Calculated properties

Formula, Space group, Functional, Result
BaCaSc8Ga10, I4/mmm, PET-OMAD-S (machine-learned potential), Voigt–Reuss–Hill shear modulus 26.39 GPa; Young's modulus (Voigt–Reuss–Hill average) 70.01 GPa; maximum zone-centre phonon frequency ω_max of the modelled cell 260.4 cm^-1; ΔE_mix vs. P4/mmm CaSc₄Ga₅ and P4/mmm BaSc₄Ga₅ 12.00 meV atom⁻¹; Poisson's ratio (Hill) 0.327; longitudinal acoustic velocity (polycrystalline average) 4.446 km/s
In₂AgMnSeS₃, No. 8, MACE-MPA-0 (machine-learned potential), Voigt–Reuss–Hill shear modulus 10.76 GPa; Young's modulus (Voigt–Reuss–Hill average) 29.87 GPa; maximum zone-centre phonon frequency ω_max of the modelled cell 286.1 cm^-1; ΔE_mix vs. I4̄2m MnAgIn₂Se₄ and I4̄2m MnAgIn₂S₄ 3.477 meV atom⁻¹; Poisson's ratio (Hill) 0.388; longitudinal acoustic velocity (polycrystalline average) 3.585 km/s